Simulation summary

r²SCAN predicts that tetragonal Hf$_{5}$Te$_{4}$ in #87 has a compression modulus of 83 GPa.